Relaxed structures from a DFT study of MeOH adsorbed on hydroxylated MgO(111), with 13.1 bridging OH per nm²

They can include metastable forms and reference structures, such as a clean host or a free molecule. Learned potentials proposed many of the starting structures, and made any amorphous part.

A slab (CH28Mg36O49), relaxed in r2SCAN+rVV10 with the first 36 atoms held:
114
Lattice="10.2758 0 0 -5.1379 8.8991 0 0 0 26" pbc="T T F"
H 0.854 1.482 5
H 5.992 1.482 5
H 3.423 2.966 5
H 8.561 2.966 5
H 0.854 4.449 5
H 5.992 4.449 5
H -1.714 5.932 5
H 3.423 5.932 5
H 0.854 7.415 5
H 5.992 7.415 5
H -1.714 8.898 5
H 3.424 8.898 5
O 0.855 1.48 5.954
O 5.993 1.48 5.954
O 3.424 2.963 5.954
O 8.562 2.963 5.954
O 0.855 4.446 5.954
O 5.993 4.446 5.954
O -1.714 5.929 5.954
O 3.424 5.929 5.954
O 0.855 7.412 5.954
O 5.993 7.412 5.954
O -1.714 8.896 5.954
O 3.424 8.896 5.954
Mg 2.567 1.48 7.016
Mg 7.705 1.48 7.016
Mg -0.002 2.963 7.016
Mg 5.136 2.963 7.016
Mg 2.567 4.446 7.016
Mg 7.705 4.446 7.016
Mg -0.002 5.93 7.016
Mg 5.136 5.93 7.016
Mg -2.57 7.413 7.016
Mg 2.567 7.413 7.016
Mg -0.002 8.896 7.016
Mg 5.136 8.896 7.016
O 4.279 1.48 8.232
O 9.418 1.479 8.234
O 1.711 2.963 8.235
O 6.85 2.966 8.235
O -0.858 4.447 8.235
O 4.279 4.447 8.234
O 1.71 5.93 8.236
O 6.849 5.93 8.234
O -0.859 7.413 8.236
O 4.278 7.413 8.235
O -3.428 8.895 8.235
O 1.71 8.896 8.233
Mg 3.419 0.004 9.44
Mg 0.852 1.48 9.45
Mg 5.992 1.482 9.444
Mg 3.423 2.965 9.449
Mg 8.562 2.961 9.446
Mg 0.857 4.446 9.448
Mg 5.99 4.449 9.449
Mg -1.716 5.927 9.441
Mg 0.86 7.412 9.443
Mg 5.989 7.412 9.449
Mg 3.424 8.896 9.45
Mg 3.424 5.929 9.452
O 2.565 1.479 10.659
O 7.702 1.478 10.652
O -0.004 2.962 10.654
O 5.135 2.963 10.653
O 2.565 4.447 10.661
O -2.565 4.459 10.665
O -0.001 5.933 10.665
O 5.138 5.931 10.657
O -2.571 7.409 10.659
O 2.564 7.412 10.665
O -0.004 8.898 10.652
O 5.135 8.894 10.663
Mg -0.873 7.427 11.822
Mg 1.702 0.001 11.886
Mg 4.275 1.483 11.883
Mg 9.406 1.478 11.887
Mg 1.709 2.962 11.88
Mg 6.844 2.959 11.871
Mg -0.859 4.428 11.868
Mg 4.287 4.447 11.885
Mg -3.42 5.936 11.884
Mg 1.713 5.925 11.892
Mg 4.282 7.41 11.889
Mg 1.701 8.89 11.873
O 0.847 1.481 12.94
O 5.986 1.468 12.937
O 3.42 2.963 12.94
O 8.552 2.955 12.935
O 0.842 4.446 12.942
O 6.001 4.45 12.929
O 3.419 5.929 12.943
O -4.277 7.409 12.94
O -1.717 8.88 12.925
O 3.403 8.882 12.942
O -1.692 5.896 13.045
O 0.802 7.387 12.956
H -1.016 6.202 13.657
H 8.594 0.056 13.892
H 0.833 1.491 13.893
H 6.04 1.574 13.884
H 3.458 2.972 13.893
H 8.488 3.057 13.884
H 0.85 4.369 13.893
H 6.068 4.43 13.884
H 3.471 5.911 13.896
H -4.227 7.344 13.891
H 0.973 7.563 13.879
H -1.701 8.877 13.879
H -2.36 5.025 14.36
O -2.611 4.619 15.23
H -2.603 6.496 16.142
C -2.157 5.496 16.235
H -1.064 5.609 16.224
H -2.443 5.085 17.204

A slab (CH28Mg36O49), relaxed in r2SCAN+rVV10 with the first 36 atoms held:
114
Lattice="10.2758 0 0 -5.1379 8.8991 0 0 0 26" pbc="T T F"
H 0.854 1.482 5
H 5.992 1.482 5
H 3.423 2.966 5
H 8.561 2.966 5
H 0.854 4.449 5
H 5.992 4.449 5
H -1.714 5.932 5
H 3.423 5.932 5
H 0.854 7.415 5
H 5.992 7.415 5
H -1.714 8.898 5
H 3.424 8.898 5
O 0.855 1.48 5.954
O 5.993 1.48 5.954
O 3.424 2.963 5.954
O 8.562 2.963 5.954
O 0.855 4.446 5.954
O 5.993 4.446 5.954
O -1.714 5.929 5.954
O 3.424 5.929 5.954
O 0.855 7.412 5.954
O 5.993 7.412 5.954
O -1.714 8.896 5.954
O 3.424 8.896 5.954
Mg 2.567 1.48 7.016
Mg 7.705 1.48 7.016
Mg -0.002 2.963 7.016
Mg 5.136 2.963 7.016
Mg 2.567 4.446 7.016
Mg 7.705 4.446 7.016
Mg -0.002 5.93 7.016
Mg 5.136 5.93 7.016
Mg -2.57 7.413 7.016
Mg 2.567 7.413 7.016
Mg -0.002 8.896 7.016
Mg 5.136 8.896 7.016
O 4.28 1.48 8.235
O 9.418 1.479 8.234
O 1.712 2.963 8.233
O 6.849 2.964 8.235
O -0.859 4.448 8.232
O 4.279 4.446 8.234
O 1.71 5.93 8.235
O 6.849 5.931 8.235
O -0.859 7.414 8.235
O 4.28 7.413 8.235
O -3.427 8.896 8.236
O 1.711 8.896 8.234
Mg 3.421 0.001 9.448
Mg 5.994 1.48 9.45
Mg 8.563 2.961 9.445
Mg 0.856 4.444 9.445
Mg 5.988 4.442 9.444
Mg -1.716 5.932 9.438
Mg 3.423 5.928 9.449
Mg 0.86 7.415 9.444
Mg 5.991 7.417 9.447
Mg 0.854 1.481 9.451
Mg 3.422 2.963 9.451
Mg 3.425 8.898 9.451
O -0.003 2.966 10.648
O 2.566 1.479 10.664
O 7.707 1.482 10.66
O 5.137 2.962 10.66
O 2.565 4.446 10.659
O -2.566 4.454 10.657
O -0.011 5.929 10.657
O 5.135 5.927 10.656
O -2.572 7.414 10.669
O 2.568 7.412 10.66
O 0.001 8.895 10.656
O 5.137 8.897 10.664
Mg 6.838 5.908 11.848
Mg -0.834 7.411 11.848
Mg 1.707 0.004 11.892
Mg -0.86 1.493 11.889
Mg 4.279 1.474 11.88
Mg 1.701 2.971 11.887
Mg 6.853 2.955 11.887
Mg 4.278 4.437 11.888
Mg -0.862 4.454 11.855
Mg 1.716 5.923 11.884
Mg 4.286 7.411 11.879
Mg 1.72 8.892 11.889
O 0.854 1.481 12.946
O 5.989 1.47 12.94
O 3.418 2.949 12.942
O -1.712 2.986 12.935
O 5.996 4.441 12.931
O 0.835 4.456 12.933
O 3.434 5.928 12.939
O 0.859 7.407 12.932
O 3.44 8.893 12.942
O -1.733 5.964 13.048
O -4.251 7.392 12.952
O -1.712 8.858 12.951
H -2.136 6.643 13.6
H 8.527 0.044 13.894
H 3.48 0.135 13.888
H 6.032 1.512 13.892
H 0.806 1.565 13.895
H 3.399 3.012 13.894
H -1.638 3.104 13.883
H 0.714 4.455 13.884
H 6.083 4.463 13.881
H 3.371 5.913 13.891
H 0.79 7.334 13.881
H 5.836 7.435 13.886
H -1.218 5.112 14.389
O -0.96 4.668 15.244
H -2.592 5.515 16.233
C -1.496 5.451 16.286
H -1.096 6.475 16.281
H -1.23 4.989 17.238

A slab (CH28Mg36O49), relaxed in r2SCAN+rVV10 with the first 36 atoms held:
114
Lattice="10.2758 0 0 -5.1379 8.8991 0 0 0 26" pbc="T T F"
H 0.854 1.482 5
H 5.992 1.482 5
H 3.423 2.966 5
H 8.561 2.966 5
H 0.854 4.449 5
H 5.992 4.449 5
H -1.714 5.932 5
H 3.423 5.932 5
H 0.854 7.415 5
H 5.992 7.415 5
H -1.714 8.898 5
H 3.424 8.898 5
O 0.855 1.48 5.954
O 5.993 1.48 5.954
O 3.424 2.963 5.954
O 8.562 2.963 5.954
O 0.855 4.446 5.954
O 5.993 4.446 5.954
O -1.714 5.929 5.954
O 3.424 5.929 5.954
O 0.855 7.412 5.954
O 5.993 7.412 5.954
O -1.714 8.896 5.954
O 3.424 8.896 5.954
Mg 2.567 1.48 7.016
Mg 7.705 1.48 7.016
Mg -0.002 2.963 7.016
Mg 5.136 2.963 7.016
Mg 2.567 4.446 7.016
Mg 7.705 4.446 7.016
Mg -0.002 5.93 7.016
Mg 5.136 5.93 7.016
Mg -2.57 7.413 7.016
Mg 2.567 7.413 7.016
Mg -0.002 8.896 7.016
Mg 5.136 8.896 7.016
O 4.28 1.48 8.235
O 9.417 1.48 8.236
O 1.71 2.963 8.235
O 6.848 2.962 8.236
O -0.859 4.446 8.233
O 4.279 4.447 8.235
O 1.712 5.931 8.233
O 6.849 5.929 8.236
O -0.858 7.414 8.234
O 4.28 7.413 8.235
O -3.426 8.896 8.234
O 1.711 8.897 8.236
Mg 0.861 1.479 9.443
Mg 5.99 1.477 9.447
Mg 3.423 2.965 9.449
Mg 8.559 2.962 9.438
Mg 0.856 4.45 9.444
Mg 5.989 4.451 9.446
Mg -1.714 5.932 9.446
Mg 0.854 7.412 9.45
Mg 3.421 8.893 9.447
Mg 3.423 5.931 9.451
Mg 5.994 7.412 9.451
Mg -1.714 8.895 9.451
O -0.001 5.928 10.646
O 2.567 1.482 10.66
O 7.705 1.479 10.669
O -0.01 2.966 10.657
O 5.135 2.966 10.655
O 2.564 4.447 10.66
O 7.709 4.439 10.66
O 5.137 5.932 10.661
O -2.569 7.41 10.662
O 2.567 7.415 10.663
O -5.136 8.898 10.655
O -0.001 8.896 10.663
Mg -0.833 1.484 11.844
Mg 1.718 0.002 11.89
Mg 4.284 1.483 11.879
Mg 1.715 2.97 11.886
Mg 6.837 2.984 11.851
Mg -0.863 4.44 11.854
Mg 4.277 4.456 11.886
Mg -3.423 5.938 11.895
Mg 1.701 5.924 11.885
Mg -0.859 7.403 11.885
Mg 4.278 7.42 11.879
Mg 1.707 8.89 11.891
O 3.438 0.001 12.941
O 0.856 1.488 12.932
O 3.432 2.967 12.94
O 0.832 4.439 12.936
O 5.991 4.451 12.932
O -1.71 5.914 12.933
O 3.416 5.946 12.942
O 0.854 7.412 12.945
O 5.986 7.425 12.942
O 8.563 0.039 12.951
O 6.02 1.5 12.95
O 8.538 2.932 13.048
H 8.18 2.231 13.601
H 5.847 1.46 13.888
H 0.777 1.566 13.88
H 3.37 2.971 13.892
H 6.054 4.401 13.882
H 0.741 4.469 13.888
H -1.541 5.773 13.866
H 3.41 5.882 13.893
H 0.818 7.349 13.896
H -4.237 7.384 13.894
H -1.749 8.85 13.893
H 3.497 8.755 13.886
H -1.271 3.787 14.412
O -1.053 4.255 15.264
H 7.303 4.972 15.669
C -2.222 4.262 16.05
H 7.586 3.27 16.104
H -1.958 4.566 17.064

A slab (CH28Mg36O49), relaxed in r2SCAN+rVV10 with the first 36 atoms held:
114
Lattice="10.2758 0 0 -5.1379 8.8991 0 0 0 26" pbc="T T F"
H 0.854 1.482 5
H 5.992 1.482 5
H 3.423 2.966 5
H 8.561 2.966 5
H 0.854 4.449 5
H 5.992 4.449 5
H -1.714 5.932 5
H 3.423 5.932 5
H 0.854 7.415 5
H 5.992 7.415 5
H -1.714 8.898 5
H 3.424 8.898 5
O 0.855 1.48 5.954
O 5.993 1.48 5.954
O 3.424 2.963 5.954
O 8.562 2.963 5.954
O 0.855 4.446 5.954
O 5.993 4.446 5.954
O -1.714 5.929 5.954
O 3.424 5.929 5.954
O 0.855 7.412 5.954
O 5.993 7.412 5.954
O -1.714 8.896 5.954
O 3.424 8.896 5.954
Mg 2.567 1.48 7.016
Mg 7.705 1.48 7.016
Mg -0.002 2.963 7.016
Mg 5.136 2.963 7.016
Mg 2.567 4.446 7.016
Mg 7.705 4.446 7.016
Mg -0.002 5.93 7.016
Mg 5.136 5.93 7.016
Mg -2.57 7.413 7.016
Mg 2.567 7.413 7.016
Mg -0.002 8.896 7.016
Mg 5.136 8.896 7.016
O 4.28 1.48 8.235
O 9.418 1.48 8.237
O 1.71 2.962 8.232
O 6.849 2.963 8.235
O -0.859 4.446 8.233
O 4.281 4.446 8.233
O 1.711 5.932 8.234
O 6.849 5.93 8.235
O -0.859 7.414 8.235
O 4.279 7.413 8.236
O -3.427 8.896 8.235
O 1.711 8.896 8.237
Mg 0.856 1.479 9.447
Mg 5.993 1.48 9.45
Mg 3.423 2.962 9.444
Mg 8.56 2.965 9.447
Mg 0.854 4.446 9.442
Mg 5.993 4.446 9.446
Mg -1.715 5.928 9.445
Mg 3.425 5.93 9.446
Mg 0.854 7.415 9.447
Mg 5.991 7.413 9.45
Mg -1.715 8.897 9.447
Mg 3.424 8.895 9.452
O 2.566 4.442 10.644
O 2.567 1.48 10.661
O 7.704 1.482 10.662
O -0.001 2.966 10.66
O 5.136 2.962 10.658
O 7.704 4.446 10.661
O -0.004 5.927 10.651
O 5.135 5.931 10.658
O -2.572 7.412 10.66
O 2.568 7.415 10.673
O -0.002 8.897 10.661
O 5.138 8.896 10.662
Mg 4.278 1.482 11.881
Mg 9.419 1.482 11.866
Mg 1.71 2.967 11.876
Mg 6.849 2.964 11.882
Mg -0.852 4.447 11.883
Mg 4.279 4.446 11.861
Mg 1.711 5.924 11.862
Mg 6.849 5.928 11.877
Mg -0.861 7.412 11.866
Mg 4.278 7.404 11.9
Mg -3.428 8.896 11.883
Mg 1.708 8.896 11.895
O 8.564 0.001 12.949
O 0.851 1.478 12.94
O 5.989 1.482 12.944
O 3.422 2.968 12.94
O 8.562 2.958 12.94
O 0.859 4.447 12.947
O 5.99 4.447 12.938
O -1.712 5.93 12.94
O 3.42 5.912 12.939
O -4.279 7.411 12.944
O 0.847 7.403 12.935
O -1.712 8.894 12.94
H 8.673 0.154 13.883
H 5.989 1.482 13.898
H 0.879 1.552 13.89
H -1.674 3.016 13.891
H 3.411 3.007 13.893
H 5.952 4.458 13.89
H 0.977 4.575 13.887
H 3.324 5.696 13.865
H -1.719 5.919 13.893
H 0.718 7.328 13.877
H 5.962 7.387 13.897
H -1.731 8.895 13.893
H 2.561 7.453 14.87
O 2.259 5.662 15.762
C 2.507 7.064 15.886
H 3.458 7.261 16.392
H 1.699 7.568 16.429
H 2.28 5.272 16.639
